DFT results

Within r2SCAN+rVV10 shifted to the HSE06 gap, Ba3V4S13 (C2/c) is found to have a RI (long-wavelength limit) of 2.64, an optical dielectric constant of 6.94, a refractive index at 589 nm of 3.25, a birefringence in the long-wavelength limit of 0.041, an optical anisotropy Δn (589 nm) of 0.286 and a direct absorption edge (α = 1 μm⁻¹) of 2.01 eV.
Sc6Pd2Si (#189) was studied in r2SCAN meta-GGA, where its plasma frequency ω_p equals 1.30 eV, its rms electron group velocity at E_F equals 1.85 ×10⁵ m/s, its resistivity–mean free path product (ρλ) equals 56.0 ×10⁻¹⁶ Ω m², its lowest Drude plasma frequency equals 1.21 eV, its maximum plasma frequency equals 1.47 eV and its product of resistivity and electron mean free path along the most favourable axis equals 44.6 ×10⁻¹⁶ Ω m².
K3CrNp3S8 (#166) was studied in r2SCAN+rVV10, where its nearest-neighbour Cr–S distance equals 2.53 Å, its nearest-neighbour Np–S distance equals 2.76 Å and its nearest-neighbour K–S distance equals 3.13 Å.
Within r2SCAN meta-GGA, Hf2V3Ru (P63/mmc) is found to have a magnitude of the V quadrupole coupling constant of 1.90 MHz, a highest V NQR frequency of 0.393 MHz, an EFG V_zz (Ru) of 11.6 ×10²¹ V/m², a (V_xx − V_yy)/V_zz at the Ru site of 0.00, a magnitude of the Ru quadrupole coupling constant of 129 MHz and a highest Ru NQR frequency of 38.7 MHz.
Within r2SCAN+rVV10, Ba6AuI3Br2 (#12) is found to have a density of states at the Fermi level with spin-orbit coupling of 0.60 per eV per atom.
Ag2Zn2F7 (#2) was studied in r2SCAN meta-GGA, where its electron effective mass equals 5.60 m₀.
Ti2WCu (#225) was studied in r2SCAN meta-GGA, where its reflectance at 450 nm equals 55 %, its reflectance at 550 nm equals 57 %, its reflectance at 633 nm equals 65 % and its reflectance at 650 nm equals 64 %.
Mg2RhGe (R3m) was studied in r2SCAN meta-GGA, where its reflectance at 450 nm equals 45 %, its reflectance at 550 nm equals 54 %, its reflectance at 633 nm equals 61 % and its reflectance at 650 nm equals 61 %.
Within r2SCAN meta-GGA, K2Bi2SnS6 (#12) is found to have a bandgap (r2SCAN, SOC not included) of 1.52 eV.
Within r2SCAN+U, MnTiV4O12 (#5) is found to have an incompressibility of 52 GPa.
YCu9Si2 (#141) was studied in r2SCAN meta-GGA, where its DOS(E_F) equals 0.51 per eV per atom.
Within r2SCAN meta-GGA, ordered NiRhGe0.5Si0.5 (#99) is found to have a 4p orbital population per Ge atom (occupied states) of 2.9, a centroid of the occupied Ge 4p PDOS (E_F = 0) of -4.33 eV, a 3p orbital population per Si atom (occupied states) of 2.8 and a centroid of the occupied Si 3p PDOS (E_F = 0) of -4.49 eV.